DFT results

## reaction Zr(cyclo[CCHCHCHCH])(Cp)* → Zr(Cp)* + cyclo[CCHCHCHCH]* on Si-terminated ZrSi2(021) (axes c < a < b)
r²SCAN+rVV10//rev-vdW-DF2 results
remark: this method puts whole depositions too far uphill
reaction energy with each species adsorbed separately: 0.53 eV

## SiI2(a) → SiI(a) + I(a) on CoSi2(110)-Co/Si
r²SCAN+rVV10//rev-vdW-DF2 results
remark: not checked against measurements; an adsorbate has partly split
reaction energy with each species adsorbed separately: -0.93 eV

## Ta2O5 in non-crystalline form, reaction Ta-O + H2S → Ta-SH + H-O of one molecule with one Ta-O bond, a single typical 1.87 Å bond between the attacked Ta (bound to 6 O) and the leaving O (bound to 2 Ta, bond angle 135°)
r²SCAN+rVV10 results
remark: this method missed its lab check on reaction energies; a learned potential made the glass; other bonds change too; the search is unsure in glasses with a metal; the molecule splits at another bond first; the attacked bond doesn't fully break
reaction energy relative to the gas-phase molecule and the pristine glass (negative = exothermic): 1.35 eV

## bare CoO(100), ligand transfer O* + SF4 → O-SF3* + F*, which hands F to a top Co atom (originally bonded to 5 O), 1.42 nm² cell
rev-vdW-DF2//r²SCAN+rVV10 results
remark: not checked against measurements; includes a rearrangement of the surface; other bonds change too
reaction energy relative to the separated reactants, at the most favorable site found: -1.66 eV

## elementary step Rh(acac)* → Rh* + acac* at the Rh(100) surface, acac: acetylacetonate
rev-vdW-DF2 results
remark: this method puts whole depositions too far uphill
reaction energy with each species adsorbed separately: 0.09 eV

## the reaction Al(CH3)2Cl2* → Al(CH3)Cl2* + CH3* on Al/Cu-terminated θ-CuAl2(101)
rev-vdW-DF2 results
remark: this method puts whole depositions too far uphill
reaction energy with each species adsorbed separately: -0.38 eV

## amorphous Si44O66 cell representing SiOₓ at x = 1.5, reaction Si-Si + H2 → Si-H + H-Si of one molecule with one Si-Si bond, search over bonds of this kind, lowest result
r²SCAN on r²SCAN+rVV10 geometries results
remark: the same calculation in r2SCAN+rVV10 missed its lab check on reaction energies; the glass is a bond-switching model
reaction energy relative to the gas-phase molecule and the pristine glass (negative = exothermic): -0.71 eV

## adsorbed Al(C2H5)Cl → adsorbed Al(C2H5) + adsorbed Cl on η2-CuAl(001) with Al/Cu termination, lattice axes labelled so that b < c < a
optB88-vdW//rev-vdW-DF2 results
remark: this method puts whole depositions too far uphill
reaction energy with each species adsorbed separately: 0.06 eV

## the reaction CH3OH* → CH2OH* + H* on Ir(211) precovered with 1.6 (EtCp) per nm², 1.82 nm² cell
optB88-vdW//rev-vdW-DF2 results
remark: not checked against measurements
reaction energy with each species adsorbed separately: -0.63 eV

## β-Si3N4(0001) with 6.0 OH and 6.0 NH per nm², reaction O-H* + WF6 → O-WF5* + HF (first ligand exchange), 1.50 nm² cell
HSE06-D3(BJ)//r²SCAN+rVV10 results
remark: not checked against measurements
energy of the separated products relative to the separated reactants: -0.27 eV
E_rxn at the preferred site among those considered (non-interacting reactants to non-interacting products): -0.34 eV
energy of the adsorbed products relative to the separated reactants, prior to desorption: -0.34 eV
desorption energy of the gas-phase product: 0.07 eV

## surface reaction SiIOCH(CH3)2* → CH3CH(CH3)O* + SiI* on C54 TiSi2(131) (Si/Ti termination, a < b < c setting)
RPBE//rev-vdW-DF2 results
remark: not checked against measurements
reaction energy with each species adsorbed separately: -0.49 eV

## Zn2SiO4 in non-crystalline form, reaction Si-O + H2 → Si-H + H-O of one molecule with one Si-O bond, one site selected for a low-lying product, d(Si–O) = 1.65 Å, attacked Si with 4 O neighbors, leaving O with 1 Si and 2 Zn, ∠ at O = 91° and 111° from this bond
rev-vdW-DF2 on r²SCAN+rVV10 geometries results
remark: the same calculation in r2SCAN+rVV10 missed its lab check on reaction energies; a learned potential made the glass; other bonds change too; the search is unsure in glasses with a metal; reducing the cations instead may be far more favourable
reaction energy relative to the gas-phase molecule and the pristine glass (negative = exothermic): 0.28 eV

## hydroxylated anatase TiO2(001), with 4.7 terminal OH per nm², reaction O-H* + Ti(OEt)4 → O-Ti(OEt)3* + EtOH (first ligand exchange), 1.28 nm² cell
RPBE//r²SCAN+rVV10 results
remark: not checked against measurements; the path is probably at a poor site
ΔE_rxn from the separated reactants to the adsorbed products, prior to desorption: 0.56 eV

## reaction Rh(CH2CHCH2)* → Rh* + CH2CHCH2* on Al/Rh-terminated RhAl(110) precovered with 3.0 I per nm², A = 1.01 nm²
optB88-vdW//rev-vdW-DF2 results
remark: this method puts whole depositions too far uphill
reaction energy with each species adsorbed separately: 0.21 eV

## hydroxylated α-Al2O3(0001), with 15.3 bridging OH per nm², reaction O-H* + O-TiCl3* → (O)2TiCl2* + HCl (later ligand exchange; following O-H* + TiCl4 → O-TiCl3* + HCl; the grafted Ti is bonded to one O and two OH of the surface), 1.37 nm² cell
ωB97M-V//r²SCAN+rVV10 results
remark: not checked against measurements
reaction energy to the separated products at the best site found: 1.05 eV

## slab of Ge(111) whose top-layer atoms are each capped with one H, etch step (*Ge)GeF3 + HF(g) + HF(g) → *GeH + GeF4(g) + HF(g) (HF breaking the last Ge-Ge back bond, with a second HF as the proton's relay; once the site has reacted with 2 HF), in-plane cell area of 1.25 nm²
RPBE//r²SCAN+rVV10 results
remark: not checked against measurements; may include the relief of strain in an etched pit; other bonds change too
ΔE (separated reactants → adsorbed products): 1.02 eV